First-principles data

Hf3Ir2CuInSb2(010) surface in #44 by PBEsol -> surface energy γ 1.75 J/m^2
RhSnCl5(10-1) surface in #4 by r2SCAN -> surface energy γ 0.02 J/m^2
La2Pt2O7 in Fd-3m, (110) surface by PBEsol (remark: may be polar) -> surface energy γ 1.29 J/m^2
Si2(CN2)N2(120) surface in #84 by r2SCAN (remark: may be polar) -> surface energy γ 1.11 J/m^2